Simulation summary

monoclinic HfTa₄C₃N (Cm, No. 8) by PET-OMAD-S (machine-learned potential) => shear modulus (Hill average) 130.8 GPa, Young's modulus (Hill average) 334.0 GPa, highest zone-centre vibration of the computed cell 681.8 cm⁻¹, energy of mixing from HfTa4N4 and HfTa4C4 in the I4/m structure 3.826 meV/atom, Poisson's ratio (Hill average) 0.277, longitudinal speed of sound in a polycrystal 5.395 km/s